Within r2SCAN+rVV10, a polar o-phase (Pca21) HfO$_{2}$ (101) film with 8 layers of metal ions and vacuum on both sides (P along c, adsorption of 2 OH⁻ on the P+ surface and 2 H⁺ on the P− surface per 36 Å²) (remark: not checked against measurements) is found to have a ⟨q$_{Bader}$⟩ of cations in cation layer 7 (numbered from the surface that P points to) of 2.65 e and a ⟨q$_{Bader}$⟩ of cations in cation layer 8 (numbered from the surface that P points to) of 2.60 e.
a polar o-phase (Pca21) Hf$_{0.5}$Zr$_{0.5}$O$_{2}$ (011) film with 8 layers of metal ions and vacuum on both sides (polar along c, alternating Hf/Zr cation planes, lateral lattice relaxed (areas as cut), bare surfaces named after the polarization direction as cut) was studied in r2SCAN+rVV10 (remark: not checked against measurements; the film left that phase as it relaxed, and what it became depends on the search), where its ⟨q$_{Bader}$⟩ of cations in cation layer 7 (numbered from the surface that P points to) equals 2.63 e and its ⟨q$_{Bader}$⟩ of cations in cation layer 8 (numbered from the surface that P points to) equals 2.62 e.
Within r2SCAN+rVV10, a polar o-phase (Pca21) ZrO$_{2}$ (011) film with 8 layers of metal ions and vacuum on both sides (P ∥ c, 3 HF(ads) per face, 38 Å² cell) (remark: not checked against measurements) is found to have a ⟨q$_{Bader}$⟩ of cations in cation layer 7 (numbered from the surface that P points to) of 2.69 e and a ⟨q$_{Bader}$⟩ of cations in cation layer 8 (numbered from the surface that P points to) of 2.74 e.